DFT results

cubic AlRu in Pm-3m, no. 221, freestanding 1.04 nm (100) film, 7 atomic layers, both faces Al-terminated, 300 K, current along [010] by RPBE on rescaled r2SCAN geometries (remark: not checked against measurements) -> ballistic conductance per width G/W at -0.2 eV relative to the Fermi level 14.5 G₀/nm, ballistic conductance per width G/W at -0.1 eV relative to the Fermi level 12.9 G₀/nm, ballistic conductance per width G/W at +0.1 eV relative to the Fermi level 8.96 G₀/nm, ballistic conductance per width G/W at +0.2 eV relative to the Fermi level 8.40 G₀/nm
cubic CoSi2 in Fm-3m, no. 225, freestanding 1.13 nm (110) film, 6 atomic layers, with 5 F atoms/nm² adsorbed in an ordered layer on the top face, 300 K, current along [1-10] by RPBE on rescaled r2SCAN geometries (remark: not checked against measurements) -> ballistic conductance per unit width 8.40 G₀/nm, Sharvin conductance per unit cross section G_Sh/A 0.570 ×10¹⁵ S/m², specific ballistic conductance (G/A) divided by its bulk value 0.728, conductivity ratio σ/σ_bulk assuming equal, constant relaxation times 0.503, ballistic conductance relative to the clean film along the same crystal direction 0.892